Simulation summary

crystal & symmetry & system & functional & remark & result \\
\hline
ZrFeRhGa & F-43m & at 6 GPa & HSE06 & without LO-TO splitting & highest optical phonon frequency at Γ 264 1/cm \\
ZnN$_{6}$ & C2 & - & WC & - & calculated band gap 3.58 eV \\
TaInS$_{2}$ & P-6m2 & +1.2% uniaxial strain along [0001] & PET-OMAD-S (machine-learned potential) & - & atomic volume 20.3 A^3/atom \\
NiCuIn$_{4}$ & P4/mmm & - & PET-OMat-S (machine-learned potential) & - & atomic volume 20.8 A^3/atom \\
SrSnN & P4/nmm & - & HSE06 & - & lowest zone-center optical phonon frequency (negative if imaginary) 81.60 1/cm \\
Th3P4-type hafnium(IV) nitride & - & +3% uniaxial strain along [110], other dimensions held & r2SCAN & - & strain energy per atom 8.433 meV atom⁻¹; tension-positive uniaxial stress 7.168 GPa \\
CsGeO6I & P312 & - & PBEsol+D3(BJ) & - & atomic volume 16.4 A^3/atom \\
Ru$_{7}$Pt & P-6m2 & - & PET-OMAD-S (machine-learned potential) & - & c$_{44}$ 136.5 GPa; Hill-averaged Poisson ratio 0.276; aggregate compressional wave velocity V$_{P}$ 6.201 km s⁻¹; isotropic aggregate V$_{S}$ 3.451 km s⁻¹; elastic Debye temperature θ$_{D}$ 480.3 K \\